First-principles data

* monoclinic lanthanum vanadate in P2_1/c, Ca_La, 1-in-4 replacement: r2SCAN cell spin magnetic moment 1 μ_B, maximum atom-resolved spin moment 0.174 μ_B
* tetragonal MgCe2Ni2 intermetallic in P4/mbm, (100) surface plane, 11.2-Å-thick slab: PET-OMat-S (machine-learned potential) E_surf 1.0 J m-2
* Ca4AuSnN2 in Amm2, (010) surface, 3.5 Å film: r2SCAN (remark: doubtful: the cells may differ in a second way, such as a distortion that only some of them made, so their differences needn't come from the stated change) nearest-neighbor distance averaged over all atoms 2.275 Å, film thickness measured between the outermost atomic centers 5.800 Å, shortest interatomic distance 2.090 Å
* orthorhombic magnesium nickel cobalt antimonide Mg2NiCoSb2 in Ibam: MACE-MPA-0 (machine-learned potential) θD from the mean sound velocity 259.1 K
* Bi2Sb2S3Se3, neutral Se vacancy (next to 3 Bi and 2 Sb) in a sheet, 30-atom cell, from the pure elements: HSE06 formation energy 1.3 eV
* monoclinic ordered Mg0.25Cd0.25Zn0.5Se in Cm, (010) surface plane, 4.1-Å-thick slab: HSE06 calculated bandgap 3.4 eV
* MgAl4O7 in C2/c: DSH calculated largest gap near EF 8.471 eV, calculated HOMO-LUMO gap 8.471 eV
* monoclinic chromium titanium tantalum carbide CrTiTaC3 in Cm: LDA N(E) within ~0.4 eV of EF 0.391 states/eV per atom, spin polarization around the Fermi energy 1.42 %, maximum atom-resolved spin moment 0.945 μ_B